## SrNi2P4 (space group Fddd)
DFT (r2SCAN) results
compression modulus: 110 GPa

## Pb4Sb3 (space group R-3m)
r²SCAN+rVV10 results
compression modulus: 39 GPa

## Mg3O12V4Y (space group P1)
DFT (r2SCAN) results
compression modulus: 199 GPa

## CeNOsP (space group P4/nmm)
DFT (r2SCAN) results
compression modulus: 118 GPa

## Co3Ni2O8 (space group C2/m)
DFT (r2SCAN) results
compression modulus: 183 GPa

## Ca3InSn3 (space group Imm2)
r²SCAN+rVV10 results
compression modulus: 42 GPa

## CuTi2 (space group I4/mmm)
r²SCAN+rVV10 results
compression modulus: 137 GPa

## pyrite-type CuSe2
DFT (r2SCAN) results
compression modulus: 72 GPa

## Co2O7Rb6 (space group P2_1/c)
r²SCAN+U results
compression modulus: 37 GPa

## BCSc (space group P6_3/mmc)
r²SCAN+rVV10 results
compression modulus: 234 GPa

## C3MoTi2 (space group Pnma)
DFT (r2SCAN) results
compression modulus: 286 GPa

## C2Li2O4 (space group P2_1/c)
r²SCAN+rVV10 results
compression modulus: 51 GPa